According to HSE06, Pt2ZnPb2 in P-3m1, trigonal (with the lattice vectors of Pt2ZnGa2) has a calculated band gap of 0.00 eV. At the r2SCAN level, Ba6MoWO12 in R-3, rhombohedral (-2% isotropic strain within the (10-10) plane) (remark: doubtful) shows a mean electron effective mass of 1.62 electron masses. At the PBEsol level, MnAu5 in Pmmn, orthorhombic (+2.4% isotropic strain within the (100) plane) shows a lattice constant a of 3.735 Å, a lattice constant b of 8.977 Å, a lattice constant c of 5.983 Å, a density of 17.21 g/cm³, a mean distance to the nearest neighbour of 2.787 Å and a shortest distance from Mn to its first shell of neighbours of 2.778 Å. At the LDA level, NbMn8Co3 in P3m1, trigonal (remark: doubtful: it includes the strain energy of another functional's geometry) shows a formation energy of 0.04 eV per atom. According to PBEsol, FePd3Au in Cmcm has a longitudinal speed of sound in a polycrystal of 4.628 km/s, a transverse speed of sound in a polycrystal of 2.221 km/s and an elastic Debye temperature of 304.3 K. According to vdW-DF2, BaSr3Au4Pb4 in C2/m, monoclinic has a calculated band gap of 0.00 eV. At the HISS level, Al8P5As3 in Amm2 (Amm2 order with 54% unlike pairs) shows a calculated smallest direct gap of 2.484 eV. According to HSE06, CaCuAs in P4/nmm has a calculated smallest direct gap of 0.433 eV. According to PBEsol, Zr4Co5Ag3Sn4 in P-43m, cubic (remark: doubtful) has a net magnetic moment of 0.17 μB per atom. At the vdW-DF-cx level, Ba2MnB2O6 in C2/m, monoclinic (AFM stacking of FM (001) layers) shows a calculated band gap of 2.02 eV. According to r2SCAN, NaLiBa2Nb4O12 in I4/mmm, tetragonal (P = 6 GPa) has a density of states within about 0.4 eV of the Fermi level of 0.175 states/eV per atom. According to r2SCAN, Y3Fe2Au in P4/mmm, tetragonal has a net magnetic moment of 0.61 μB per atom.